tetragonal Al$_4$Fe$_5$Si [P4/mmm]; rev-vdW-DF2 (remark: doubtful: it includes the strain energy of another functional's geometry); ΔE$_f$: -0.42 eV/atom